{"formula": "Bi2 O2 Se1", "sg": "I4/mmm", "xc": "r2SCAN", "bulk modulus [GPa]": 87}
{"formula": "Bi1 Nb2 Zr1", "sg": "P4/nmm", "xc": "r2SCAN", "bulk modulus [GPa]": 60}
{"formula": "O10 V3 W1", "sg": "Pm", "xc": "r2SCAN", "bulk modulus [GPa]": 101}
{"formula": "Al1 Cd2 Li1 Te4", "sg": "I4̄2m", "xc": "r²SCAN+rVV10", "bulk modulus [GPa]": 36}
{"formula": "Cd3 Pd2", "sg": "C2/m", "xc": "r²SCAN+rVV10", "bulk modulus [GPa]": 118}
{"formula": "Ca3Sc8In3Se8S8", "sg": "R-3m", "xc": "r²SCAN+rVV10", "bulk modulus [GPa]": 51}
{"formula": "SrV2F12", "sg": "C2/c", "xc": "r²SCAN+U+rVV10", "bulk modulus [GPa]": 20}
{"formula": "Ba4Ge2Te3", "sg": "F-43m", "xc": "r²SCAN+rVV10", "bulk modulus [GPa]": 21}